{"compound": "4H-silicon carbide", "system": "substitutional indium on the silicon site (In_Si), 4H polytype, -1 charge state at the silicon h site", "method": "PBEsol (partly with r2SCAN force constants) + T-matrix", "remark": "not checked against measurements; the defect's scattering is probably a little low; a weak resonance can come from the cell's size; from a small supercell, whose images affect the defect strongly", "resonance frequency for phonon scattering [THz]": 4.2}
{"compound": "boron nitride", "space_group": "F-43m", "system": "fluorine in an interstitial position (F_i), net charge -1 e", "method": "r2SCAN + T-matrix", "remark": "not checked against measurements; the defect's scattering is probably a little low; a weak resonance can come from the cell's size", "resonance frequency for phonon scattering [THz]": 7.9}